At the GGA-PBEsol level, a (100)-oriented LaCuOSe surface (P4/nmm, tetragonal) (slab thickness = 4.0 Å) shows an ionization potential of 4.0 eV. At the GGA-PBE level, a (11-20)-oriented ZnSiN2 surface (R3m, rhombohedral) (slab thickness = 7.6 Å) shows an ionization potential of 5.5 eV. At the r²SCAN level, the (10-10) surface of Ge3Si (P63mc) (10.4 Å film, hydrogen-capped) shows an ionization potential of 4.6 eV. At the GGA-PBEsol level, a (111)-oriented antifluorite Li2Te surface (slab thickness = 11.2 Å) shows an ionization potential of 4.5 eV.